Computed values

formula & case & method & remark & mean displacement of the anion sublattice relative to the cation sublattice [Å] & effective charge of an anion over its travel [e] \\
\hline
polar orthorhombic HfO$_2$ (space group 29) with cation-site Y at 6.25% and compensating O vacancies on 1.56% of the O sublattice & σ = 0, one Hf$_{30}$Y$_2$O$_{63}$ SQS supercell, coherent polarization reversal with polar/spacer layer exchange & r2SCAN+rVV10 & - & 0.538 & -1.94 \\
polar orthorhombic Hf$_{0.5}$Zr$_{0.5}$O$_2$ doped with 6.25% Sc (cation-site basis) with both compensating (1.56%) and uncompensated (1.56%) vacancies on the O sites & zero stress, single Hf$_{15}$Zr$_{15}$Sc$_2$O$_{62}$ SQS, homogeneous polarization switching via the tetragonal phase & r2SCAN+rVV10 & - & 0.543 & -1.96 \\
polar orthorhombic (space group No. 29) ZrO$_2$ with Ce on 6.25% of cation sites, the dopants arranged to fill adjacent cation planes normal to c in turn & homogeneous switching, Pca2_1 → Pbcm → Pca2_1 with O crossing the cation planes, stress-free Zr$_{30}$Ce$_2$O$_{64}$ cell & r2SCAN+rVV10 & - & 0.721 & -2.03 \\
wz-GaN with a cation-site In concentration of 33.3% & (0001) layer under equibiaxial strain of +3%, one Ga$_{32}$In$_{16}$N$_{48}$ special quasi-random cell, domain-wall-free polarity inversion through the h-BN-like layered structure & r2SCAN+rVV10 & - & 1.193 & -3.08 \\
polar orthorhombic HfO$_2$ (space group 29) with a cation-site Ti fraction of 6.25% & (111) film, -1% biaxial strain, Hf$_{30}$Ti$_2$O$_{64}$ SQS cell, homogeneous polarization switching via Pbcm with O crossing the cation planes & r2SCAN+rVV10 & - & 0.669 & -2.04 \\
polar orthorhombic (Pca21) HfO2 with Lu on 18.8% of the cation sites and compensating vacancies on 4.69% of the O sites & stress-free, one quasi-random Hf26Lu6O61 cell, uniform polarization reversal with the polar and spacer layers swapping roles & r2SCAN+rVV10 & the polar phase is strongly distorted; a more distorted form of the stress-free polar phase is lower & 0.384 & -1.98 \\
polar orthorhombic (Pca21) Hf0.5Zr0.5O2 with Mg on 3.12% of the cation sites and compensating vacancies on 1.56% of the O sites & (111) film at -1% biaxial strain, one quasi-random Zr16Hf15MgO63 cell, uniform polarization reversal with oxygen crossing the cation planes, through Pbcm & r2SCAN+rVV10 & - & 0.686 & -2.00 \\
Gd,Si-codoped polar orthorhombic (Pca2_1) Hf$_{0.5}$Zr$_{0.5}$O$_2$ with Gd on 6.25% and Si on 3.12% of the cation sites and compensating vacancies on 1.56% of the O sites & σ = 0, one Zr$_{15}$Hf$_{14}$Gd$_2$SiO$_{63}$ SQS supercell, coherent polarization reversal with polar/spacer layer exchange & r2SCAN+rVV10 & includes an atom's hop to another site & 0.470 & -1.95 \\
polar orthorhombic (Pca21) Hf0.5Zr0.5O2 with Ca on 3.12% of the cation sites and compensating vacancies on 1.56% of the O sites & (001) film at +1% biaxial strain, one quasi-random Zr16Hf15CaO63 cell, uniform polarization reversal with oxygen crossing the cation planes, through Pbcm & r2SCAN+rVV10 & - & 0.710 & -2.04 \\
polar orthorhombic (Pca21) Hf0.5Zr0.5O2 with Y on 6.25% of the cation sites and compensating vacancies on 1.56% of the O sites & (001) film at +2% biaxial strain, one quasi-random Hf15Zr15Y2O63 cell, uniform polarization reversal with the polar and spacer layers swapping roles & r2SCAN+rVV10 & - & 0.488 & -1.87 \\
polar orthorhombic (Pca21) HfO2 with Al on 12.5% of the cation sites, Ti on 6.25% of the cation sites and compensating vacancies on 3.12% of the O sites & stress-free, one quasi-random Hf26Al4Ti2O62 cell, uniform polarization reversal with oxygen crossing the cation planes, through Pbcm & r2SCAN+rVV10 & the polar phase is strongly distorted & 0.863 & -2.04 \\
Si-doped polar orthorhombic (Pca2_1) ZrO$_2$ with Si on 3.12% of the cation sites and uncompensated vacancies on 1.56% of the O sites & zero stress, single Zr$_{31}$SiO$_{63}$ SQS, homogeneous polarization switching via the tetragonal phase & r2SCAN+rVV10 & - & 0.539 & -1.96 \\